DFT results

A neutral interstitial H atom (H_i) in HgSn2Pb3Te6 in Pm (24-atom host supercell) was studied in r²SCAN, where its density of states within about 0.4 eV of the Fermi energy equals 0.197 states/eV per atom.
Within HISS, B incorporated on the C sublattice (BC) in ZnC in P-3m1 (site fraction 1/18) is found to have a density of states within about 0.4 eV of the Fermi energy of 0.121 states/eV per atom.
Sc incorporated on the Mo sublattice (ScMo) in CrMoBa2O6 in Fm-3m (site fraction 1/4) was studied in r2SCAN+rVV10, where its density of states within about 0.4 eV of the Fermi energy equals 0.106 states/eV per atom, its DOS spin polarization near EF equals -69.00 %, its total spin moment per cell equals 11 Bohr magnetons and its maximum site-projected spin moment equals 2.439 Bohr magnetons.
A neutral interstitial H atom (H_i) in MnBaPF in P4/nmm (32-atom host supercell) was studied in r²SCAN, where its density of states within about 0.4 eV of the Fermi energy equals 0.254 states/eV per atom, its DOS spin polarization near EF equals -40.51 %, its total spin moment per cell equals 37.85 Bohr magnetons and its maximum site-projected spin moment equals 4.305 Bohr magnetons.
Within HSEsol, a neutral In vacancy defect (VIn) (site 1 of 3) in Al3In3N4As2 in Cm (36-atom host supercell) is found to have a density of states within about 0.4 eV of the Fermi energy of 0.114 states/eV per atom.
BaCo2N2 in I4/mcm was studied in optB86b-vdW, where its density of states within about 0.4 eV of the Fermi energy equals 0.296 states/eV per atom.
A neutral Ag vacancy defect (VAg) in Cu2AgSbTe4 in I-42m (40-atom host supercell) was studied in HISS, where its density of states within about 0.4 eV of the Fermi energy equals 0.240 states/eV per atom.
Within PBEsol, SnNb3Hf3Si in R-3 is found to have a density of states within about 0.4 eV of the Fermi energy of 0.988 states/eV per atom and a ΔH_mix relative to Hf3Nb3Si2 (R-3) and Hf3Nb3Sn2 (R-3) of 16.99 meV atom⁻¹.
Within PBEsol, Au incorporated on the Ag sublattice (AuAg) in TaAgS3 in Cmcm (site fraction 1/6) is found to have a density of states within about 0.4 eV of the Fermi energy of 0.070 states/eV per atom.
La2Pd3NiGa2 in P3m1 was studied in HSE06, where its density of states within about 0.4 eV of the Fermi energy equals 0.465 states/eV per atom.
Ir4MgSr2Ge3 in P-4m2 was studied in SG4, where its density of states within about 0.4 eV of the Fermi energy equals 0.379 states/eV per atom.
Within r²SCAN, Ge incorporated on the Ni sublattice (GeNi) in Ni2ZrSi2 in I4/mmm (site fraction 1/10) is found to have a density of states within about 0.4 eV of the Fermi energy of 0.428 states/eV per atom.
Within optPBE-vdW, Hg incorporated on the Zn sublattice (HgZn) in InZnHfSc in P4mm (site fraction 1/8) is found to have a density of states within about 0.4 eV of the Fermi energy of 0.820 states/eV per atom.
Within AM05, VTa4S8 in Cm is found to have a density of states within about 0.4 eV of the Fermi energy of 0.554 states/eV per atom, a DOS spin polarization near EF of 29.74 % and a maximum site-projected spin moment of 1.887 Bohr magnetons.
Ca2CoIn8 in P4/mmm was studied in HSE06, where its density of states within about 0.4 eV of the Fermi energy equals 0.368 states/eV per atom.
Within MS-B86bl, Zr2ScBa3O9 in P-3m1 is found to have a density of states within about 0.4 eV of the Fermi energy of 0.595 states/eV per atom.
Within r²SCAN, neutral vanadium on the Ge site in VTi2Si2Ge in Cmmm (36-atom host supercell) is found to have a density of states within about 0.4 eV of the Fermi energy of 0.680 states/eV per atom.
Al4Ga3ZnSr2 in P-4m2 was studied in r²SCAN, where its density of states within about 0.4 eV of the Fermi energy equals 0.228 states/eV per atom.
Y3Te2S2 in P-1 was studied in PBEsol (remark: doubtful: it relaxed to a cell whose proportions differ from the given one's by over 8%), where its density of states within about 0.4 eV of the Fermi energy equals 0.253 states/eV per atom.
Within TM, a neutral H interstitial in Ca2Ir2GeSi in P4mm (24-atom cell) is found to have a density of states within about 0.4 eV of the Fermi energy of 0.428 states/eV per atom.
Within r²SCAN, Eu incorporated on the Ca sublattice (EuCa) in Pd4Mg8Ca in C2/m (site fraction 1/4) is found to have a density of states within about 0.4 eV of the Fermi energy of 0.487 states/eV per atom, a DOS spin polarization near EF of 19.28 %, a total spin moment per cell of 7.721 Bohr magnetons and a maximum site-projected spin moment of 6.954 Bohr magnetons.
LiRuO3 in Pnma was studied in LDA, where its density of states within about 0.4 eV of the Fermi energy equals 0.653 states/eV per atom.
Within r²SCAN, Cd4Sn4S4Te3Se in Fmm2 is found to have a density of states within about 0.4 eV of the Fermi energy of 0.116 states/eV per atom.
Within N12, a sheet of UNI (remark: doubtful) is found to have a density of states within about 0.4 eV of the Fermi energy of 1.339 states/eV per atom and a DOS spin polarization near EF of 98.98 %.